Calculated properties

When a surface Ga atom (bonded to 3 O, and to Cl of the adsorbate; 0.1 Å below the adsorbate-free surface's top heavy atom) beside reacted Cl2 (split into Cl (on O) and Cl (on Ga)) on bare (010) face of beta-Ga2O3 (coverage 0.73 per nm²) is calculated with r²SCAN+rVV10 (remark: the surface is metastable, as it has a lower form; other products may be lower), the shortest bond length Ga-O is 1.75 Å, the longest bond length Ga-O is 1.87 Å and the bond length Ga-Cl (to the adsorbate) is 2.43 Å. When a surface Ga atom (bonded to 3 O, and to N of the adsorbate; 1.0 Å below the adsorbate-free surface's top heavy atom) beside the adsorbed product of the step O-H* + O-Zr(NMe2)3* → (O)2Zr(NMe2)2* + HNMe2 (earlier: Zr(NMe2)4 binds at O-H and loses NMe2 as HNMe2) on am-InGaZnO4 with a surface OH concentration of 6.9 per nm² (coverage 0.86 per nm²) is calculated with r²SCAN+rVV10 (remark: one small patch, and a learned potential made the glass; the surface is metastable, as it has a lower form; the product may have lower forms), the shortest bond length Ga-O is 1.85 Å, the longest bond length Ga-O is 1.91 Å and the bond length Ga-N (to the adsorbate) is 1.91 Å.